Computed values

Compound & Space group & Method & Result \\
\hline
UGeSe & #139 & DFT (r2SCAN) & Drude plasma energy ħΩ_p 1.59 eV; root-mean-square Fermi velocity 1.59 ×10⁵ m/s; ρ·λ 33.0 ×10⁻¹⁶ Ω m²; ω$_p$,min 0.97 eV; largest principal plasma frequency 1.83 eV; product of resistivity and electron mean free path along the most favourable axis 24.3 ×10⁻¹⁶ Ω m² \\
olivine FeMgSiO$_4$ & - & r2SCAN+U shifted to the HSE06 gap & refractive index at 589 nm for light polarized along a 1.75; real part of the refractive index for E ∥ b at 589 nm 1.76; index of refraction for c-polarized light (589 nm) 1.76 \\
Ni$_{14}$MnGe & #123 & DFT (r2SCAN) & Ni–Ni nearest-neighbor distance 2.45 Å; minimum manganese–nickel bond distance d$_{min}$ 2.48 Å; minimum nickel–germanium bond distance d$_{min}$ 2.48 Å \\
BaSe2 & Cm & r2SCAN+rVV10 & electron DOS effective mass 0.65 m_0; conduction band effective density of states N$_c$ at 300 K 1.3e+19 cm^-3; energy difference between the first and second conduction bands 0.51 eV; hole effective mass 1.2 m_0; m$_h$* (DOS) 1.8 m_0; N$_V$ (300 K) 6.3e+19 cm^-3 \\